Kr + La system (two neutral atoms in free space), lowest-energy electronic solution found, vs. two non-interacting atoms by scalar-relativistic PBE0 (remark: not checked against measurements) -> interatomic potential at 2.4 Å 1.937 eV, interatomic potential at 2.6 Å 0.894 eV, interatomic potential at 2.8 Å 0.407 eV, interatomic potential at 3 Å 0.192 eV, interatomic potential at 3.25 Å 0.086 eV, interatomic potential at 3.5 Å 0.046 eV